Calculated properties

We ran PBEsol on Rb2PdH6 (Fm-3m) (uniaxial strain ε = +1.6% along [110]) (remark: without LO-TO splitting) and found that its highest-frequency Γ mode without LO–TO splitting is 1949 1/cm.